Calculated properties

According to r2SCAN meta-GGA, an O atom (bonded to 2 In and 1 Ga; 3.67 Å from the defect) at interstitial H (charge -1; as a hydroxyl; nearest metals Ga at 2.6 Å, Ga at 2.7 Å, In at 2.9 Å, Ga at 3.0 Å and Ga at 3.4 Å) in InGaZnO4 (amorphous) (remark: such values missed their lab check; a learned potential made the glass; metals trap two of the electrons, and in HSE06 such forms are almost never as stable as charge +1; includes a lasting rearrangement of the glass) has a C_Q (e²qQ/h) of ¹⁷O of 5.09 MHz and a ηQ of 0.10.

According to r2SCAN+rVV10, Sc-doped rocksalt Zn0.67Mg0.33O with Sc on 4.17% of cation sites and charge-compensating cation vacancies on 2.08% (zero pressure, one Zn29Mg16Sc2O48 SQS) has a crystal volume per cation-sublattice site of 19.10 Å^3.

According to PBEsol ΔSCF on r2SCAN+rVV10 geometries, a surface Hf atom (bonded to 4 O and 2 F, and to O of the adsorbate; 3.3 Å below the adsorbate-free surface's top heavy atom) beside intact adsorbed H2O2 on a-HfO2 (6.7 F/nm²) (θ = 0.84 nm⁻²) (remark: its lab check passed, but had no case like this; one small patch, and a learned potential made the glass; the surface is metastable, as it has a lower form; a bond of the surface opens; less sure for a transition metal in a compound) has a Hf 4f7/2 core-level shift with respect to the substrate line of 0.77 eV.

According to rev-vdW-DF2//r2SCAN+rVV10, the reaction AlMe2* → AlMe* + Me* (further dissociation; following AlMe3 → AlMe2* + Me*; the grafted Al is bonded to four Ta of the surface) on adsorbate-free Ta(110) (1.23 nm² supercell) (remark: not checked against measurements) has a forward barrier from the beginning of the reaction path of 0.01 eV and a barrier for the reverse reaction of 0.26 eV.

At the ωB97M-V//r2SCAN+rVV10 level, SiH2I2* on bixbyite Y2O3(111) fluorinated with 3.1 bridging F per nm² (coverage 0.52 per nm², reacted: split into SiH2I (on O and Y) and I (on Y), 1 I-Si bond opened) (remark: not checked against measurements; other products may be lower) shows a reactive adsorption energy from the gas (negative if exothermic) of -3.47 eV.

According to CCSD(T)//ωB97X-D3(BJ), the gas-phase dissociative ionization e⁻ + BCl2(dmp) → BCl(dmp)⁺ + Cl + 2 e⁻ (dmp: 3-dimethylaminopropyl) (remark: not checked against measurements) has a thermochemical onset at 0 K of 9.68 eV.

At the r2SCAN with a full core hole level, an O atom (neighbours Ga at 1.81 Å (which has 4 O), Ga at 1.82 Å (4 O), Ga at 1.92 Å (3 O); 3.01 Å from the defect) at an O vacancy (charge 0; the missing O was bonded to 3 Ga; nearest metals Ga at 1.6 Å, Ga at 1.6 Å, Ga at 2.7 Å, Ga at 3.1 Å and Ga at 3.6 Å) in Ga2O3 (amorphous) (broadening = 1 eV, energy calibrated to expt. ZnO peak) (remark: not checked against measurements; a learned potential made the glass) shows an O K-edge XAS peak cross-section (1st of 2 peaks) of 1.39 Mb and a cross section at the 2nd of 2 maxima in the O K-edge NEXAFS of 0.36 Mb.

At the r2SCAN meta-GGA level, the O-H pair (O(P)–H(i)) in indium phosphide (charge +2, Cs symmetry, local vibrational mode: the 2nd highest of 5, a bend or wag of H across its bond to O) (remark: the structure may be metastable in r2SCAN) shows a deuterium isotopic shift Δν in the harmonic approximation (D substituted for the defect H) of -257.4 cm⁻¹, a ν(H)/ν(D) (harmonic, H → D at the defect) of 1.388 and a harmonic wavenumber shift Δν on substituting ¹⁸O for ¹⁶O at the defect's oxygen site of -1.6 cm⁻¹.

At the rev-vdW-DF2 level, tmeda adsorbed on Co/Si-terminated CoSi2(110) (tmeda: tetramethylethylenediamine) shows a closest N(ads)–Co(surf) contact of 2.28 angstrom, a longest carbon-nitrogen bond length in the adsorbate of 1.50 angstrom and an intra-adsorbate C–C bond length of 1.53 angstrom.

At the r2SCAN meta-GGA level, Mg on Zn's site next to interstitial Li in wurtzite ZnO (space group P63mc) (charge +1, Cs symmetry, local vibrational mode: the 3rd highest of 5, in a phonon gap) (remark: its lab check passed, but had no case like this) shows a harmonic wavenumber shift Δν̃ of the ²⁶Mg-labelled defect relative to the ²⁴Mg defect of -5.0 cm⁻¹.

According to r2SCAN molecular dynamics, one impact of a neutral 25 eV Xe atom on Cl-Si(100)(2×1) with one Si-Cl bond on each dimer atom (perpendicular incidence, path 1.91 Å from one Si lying 1.2 Å below the top and 0.14 Å from a second Si lying 2.5 Å below the top, slab temperature 0 K, depths referenced to the highest host atom, positive downward) (remark: one trajectory, not a mean) has a total kinetic energy of the slab atoms after 67.8 fs of 2.25 eV, a total kinetic energy of the slab atoms after 79.7 fs of 2.21 eV, a total kinetic energy of the slab atoms after 95.3 fs of 2.88 eV, a total kinetic energy of the slab atoms after 134.3 fs of 7.80 eV, a total kinetic energy of the slab atoms after 282.7 fs of 5.62 eV and a total kinetic energy of the slab atoms after 408.7 fs of 5.05 eV.

According to harmonic transition-state theory on rev-vdW-DF2, *HCOOH → *CHOH + *O on CO*-precovered Mo(110), 7.1 CO* nm⁻² (supercell area of 1.12 nm²) (remark: this method missed its lab check on clean surfaces' barriers; the barrier may be far too high, as the top wasn't joined to the reactant; any barrier to entering the layer is left out; no saddle, as the path falls straight to the products) has a log10 of the reactive sticking coefficient at 300 °C, neglecting site blocking by the layer of 0.0.